Computed values

a-Al2O3 with 7.2 F atoms/nm², etch step *AlF2 + HF(g) → *AlF2-F + H (on 1 O) (HF splitting its H-F bond), site with one Al initially bonded to two F (1.65, 1.72 Å) and two O (1.79, 1.82 Å), cell area 1.11 nm²; RPBE//r2SCAN+rVV10 (remark: not checked against measurements; one patch of a glass that a learned potential made; one site of one small amorphous model; other bonds change too; the surface is metastable, as it has a lower form); ΔE_min of the same dissociation, separated reactants → lowest product found, any bonding -1.48 eV